[PBE0] NaLiPbGeS4 (I-4) (remark: doubtful: the cell and its end members may not have kept one structure): enthalpy of mixing ΔH_mix from the I-42m end members Li₂PbGeS₄ and Na₂PbGeS₄ = 0.658 meV per atom